Computed values

Pd₂WTi₃ in Cmmm by DFT-PBEsol → density of states within about 0.2 eV of the Fermi level 0.940 states/eV per atom
Nb₃HfC₄ in Pm-3m by DFT (LDA) → density of states within about 0.2 eV of the Fermi level 0.310 states/eV per atom, shear modulus (Hill average) 227.6 GPa, Young's modulus (Hill average) 551.0 GPa, elastic constant C11 726.2 GPa, elastic constant C12 112.4 GPa, elastic constant C44 186.1 GPa
BePb₂S₃ in Immm by mBEEF → density of states within about 0.2 eV of the Fermi level 0.066 states/eV per atom
ZnAuRuZr in Pmmm by r2SCAN+rVV10 → density of states within about 0.2 eV of the Fermi level 0.482 states/eV per atom, mean Fermi velocity 4.654 10⁵ m/s
Ga₃RuZn₂ in R-3m by HSE12 → density of states within about 0.2 eV of the Fermi level 0.191 states/eV per atom
SrAg3Si2 in P6/mmm by revTPSS → density of states within about 0.2 eV of the Fermi level 0.479 states/eV per atom
V2CO in P4/mmm by DFT-r2SCAN (remark: not the ground state; doubtful) → density of states within about 0.2 eV of the Fermi level 0.594 states/eV per atom, mean Fermi velocity 2.904 10⁵ m/s, spin polarisation near the Fermi level 35.12 %, largest spin moment on one atom 1.859 μB
MgTiZnGa in Pmmm by mBEEF → density of states within about 0.2 eV of the Fermi level 0.446 states/eV per atom, mean Fermi velocity 4.479 10⁵ m/s
BaCaCuGe in R3m by DFT (LDA) → density of states within about 0.2 eV of the Fermi level 0.873 states/eV per atom, mean Fermi velocity 2.612 10⁵ m/s
ordered W₀.₃₇₅Mo₀.₆₂₅ in Im-3m by mBEEF → density of states within about 0.2 eV of the Fermi level 0.496 states/eV per atom
CaCdTe₂ in P4/mmm by HISS → density of states within about 0.2 eV of the Fermi level 0.163 states/eV per atom, mean Fermi velocity 3.493 10⁵ m/s, shear modulus (Hill average) 24.88 GPa, Young's modulus (Hill average) 63.30 GPa, elastic constant C11 79.29 GPa, elastic constant C12 33.74 GPa
WIr2Cu in I4/mmm by BLYP → density of states within about 0.2 eV of the Fermi level 0.467 states/eV per atom, mean Fermi velocity 5.563 10⁵ m/s